1. C$_4$ScTi$_3$ (#65): PBEsol longest Sc–X distance (X = first-shell neighbor) 2.236 angstrom
2. ScAlN2 (Cm), -3% uniaxial strain along [001]: r2SCAN longest Sc–X distance (X = first-shell neighbor) 2.208 angstrom, mean lateral strain ε$_{lat}$ 0.947 %
3. scandium tantalate (#14), biaxially strained by -3.6% in the (001) plane: PBE longest Sc–X distance (X = first-shell neighbor) 2.265 angstrom, ε$_⊥$ (normal to the (001) plane) 3.843 %
4. ScNbH2 (Pmmm): PBE longest Sc–X distance (X = first-shell neighbor) 2.013 angstrom
5. orthorhombic lanthanum scandate: PBEsol longest Sc–X distance (X = first-shell neighbor) 2.107 angstrom
6. SbScSeTe$_2$ (#11), biaxially strained by -4.5% in the (001) plane: r2SCAN+D3(BJ) longest Sc–X distance (X = first-shell neighbor) 3.008 angstrom, ε$_⊥$ (normal to the (001) plane) 4.414 %
7. AlInN$_3$Sc (#44), uniaxial strain ε = +2.4% along [001]: PBEsol longest Sc–X distance (X = first-shell neighbor) 2.335 angstrom, mean lateral strain ε$_{lat}$ -0.542 %
8. ordered Sc$_{0.5}$In$_{0.5}$N (#12), biaxially strained by -0.8% in the (001) plane: PBEsol longest Sc–X distance (X = first-shell neighbor) 2.304 angstrom, ε$_⊥$ (normal to the (001) plane) 0.512 %
9. Sc2Te3 (C2/c): PBEsol longest Sc–X distance (X = first-shell neighbor) 3.043 angstrom
10. La3Sc2N5 (C2/m), at 3 GPa: PBEsol longest Sc–X distance (X = first-shell neighbor) 2.597 angstrom, relative volume variation -2.123 %
11. AlN$_3$Sc$_2$ (#71), uniaxial strain ε = -0.5% along [001]: PBE longest Sc–X distance (X = first-shell neighbor) 2.251 angstrom, mean lateral strain ε$_{lat}$ 0.102 %